According to DFT-LDA, an I-on-Te substitution (next to 3 Sc) in Ge₂Sc₂Te₅ in P-3m1 (1 in 20) (remark: doubtful: it includes the strain energy of another functional's geometry) has a substitution energy E_sub of -0.5 eV.
At the MACE-MPA-0 (machine-learned potential) level, a Zn-on-Ga substitution in Ga₃Nb₂Zr₃ in P6₃/mcm (1 in 12) shows a substitution energy E_sub of 1.0 eV.
According to DFT (PBE), an O-on-N substitution in CNZr₂ in Pmmm (under +3% of biaxial strain in the (100) plane ({110} on the underlying cubic axes), 1 in 8) (remark: doubtful: it includes the strain energy of another functional's geometry) has a substitution energy E_sub of -1.4 eV.
According to DFT (PBE), a Lu-on-Ba substitution in AsBa₂Br₂K in Amm2 (1 in 8) has a substitution energy E_sub of 1.4 eV.
According to r2SCAN meta-GGA, a Cl-on-S substitution in ordered ZnS₀.₅Se₀.₅ in P-4m2 (1 in 8) (remark: doubtful) has a substitution energy E_sub of 1.8 eV.
According to DFT-LDA, Te substituting for Bi (next to 2 Li and 9 Na) in Na3Li3Bi2 in P-6m2 (1 in 6) (remark: doubtful: it includes the strain energy of another functional's geometry) has a substitution energy E_sub of -0.6 eV.
At the rev-vdW-DF2 level, an I-on-Te substitution (next to 3 W) in NbTe₄W in P-6m2 (1 in 16) shows a substitution energy E_sub of 0.2 eV.
At the DFT (PBE) level, a B-on-Si substitution (site 1 of 4) in O₂Si in P1 (1 in 8) shows a substitution energy E_sub of 4.0 eV.
According to DFT (PBEsol), an Ir substitutional in Ru in Fm-3m (1 in 27) has a substitution energy E_sub of -0.3 eV.
At the DFT (PBEsol) level, Si substituting for P (next to 3 Ga and 1 In) in In2Ga2P3As in R3m (1 in 12) shows a substitution energy E_sub of 1.3 eV.
At the MACE-MPA-0 (machine-learned potential) level, an O-on-N substitution in anti-NiAs-type NNb (1 in 18) shows a substitution energy E_sub of -0.4 eV.
At the PET-OMat-S (machine-learned potential) level, a Ni-on-Si substitution in GeSiW in I4mm (1 in 9) shows a substitution energy E_sub of 1.2 eV.
According to SevenNet-l3i5 (machine-learned potential), an Ag-on-Ni substitution (site 1 of 2) in CoNi₃Si₈ in Cmmm (1 in 6) has a substitution energy E_sub of 3.2 eV.
At the DFT (PBE) level, a Sb-on-Sn substitution in stannite Cu₂S₄SnZn (1 in 4) (remark: doubtful: it includes the strain energy of another functional's geometry) shows a substitution energy E_sub of 1.1 eV.
According to PET-OMAD-S (machine-learned potential), a Pb-on-As substitution in AsCdPt₅ in P4/mmm (1 in 4) has a substitution energy E_sub of 1.7 eV.
At the DFT (PBE) level, a Be-on-Ga substitution in ZB AsGa (1 in 27) (remark: doubtful) shows a substitution energy E_sub of 0.7 eV.